Simulation summary

Q: What does HSE06 on r²SCAN geometries give for an O atom (neighbours Ga at 1.90 Å (which has 3 O), In at 2.21 Å (6 O), In at 2.23 Å (5 O), Zn at 2.35 Å (4 O); 2.82 Å from the defect) at an O vacancy holding one H (charge 0; as H on metal; the missing O was bonded to 2 In, 1 Ga and 1 Zn; nearest metals In at 1.9 Å, In at 2.5 Å, Zn at 2.6 Å, Ga at 2.9 Å and Zn at 3.4 Å) in amorphous InGaZnO4 of low density (4.75 g/cm³) (remark: not checked against measurements; a learned potential made the glass; it may ionize in a larger cell; this form is never the stable one in HSE06)?
A: The isotropic component of the ¹⁷O hyperfine tensor is -117 MHz, the oxygen-17 principal hyperfine parameter A of smallest magnitude is -105 MHz, the intermediate-magnitude principal value of the ¹⁷O hyperfine tensor is -105 MHz and the principal value of A(¹⁷O) with the largest magnitude is -142 MHz.